Computed values

| Crystal | Method | Interfacial energy [J/m^2] |
|---|---|---|
| Hf3Ge2/CdZnTe2(001) | r2SCAN meta-GGA | 0.14 |
| TiH2/Si(110) | r2SCAN meta-GGA | 0.94 |